bare Mo(110) versus AlN(0001), with NH2 on three in four of the top Al atoms and NH3 on the rest, initial uptake of MoO2Cl2 after the inhibitor butanal (100 Pa; a full layer wherever it stays), precursor at 10 Pa by transition-state theory on r2SCAN+rVV10 (no better than guessing on published processes) (remark: this method missed its lab check on sticking probabilities; first steps on ideal surfaces, not a film's selectivity; the limits are for a further step that takes 1 s or no time; this approach missed its lab check on selectivity; uptake on AlN is rough; uptake on Mo(110) is rough) → lower limit of log10 of the uptake-rate ratio Mo(110)/AlN at 250 °C -8.7, lower limit of log10 of the uptake-rate ratio Mo(110)/AlN at 400 °C -6.5, lower limit of log10 of the uptake-rate ratio Mo(110)/AlN at 550 °C -5.1, maximum log10 ratio of uptake rates, Mo(110) over AlN, at 250 °C (upper bound) -5.4, maximum log10 ratio of uptake rates, Mo(110) over AlN, at 400 °C (upper bound) -4.0, maximum log10 ratio of uptake rates, Mo(110) over AlN, at 550 °C (upper bound) -3.0